DFT results

180° wall with an (010) wall plane in the polar o-phase (Pca2_1) of HfO2, tetragonal pattern, in-register polar layers, +2% biaxial strain perpendicular to the polar axis; PBEsol (remark: not checked against measurements); domain wall energy 246.8 mJ/m²; barrier for rigid one-step wall motion, O staying in its cation tetrahedron 161.1 mJ/m²; ΔP across the domain wall with O confined to its cation tetrahedron 94.2 μC/cm²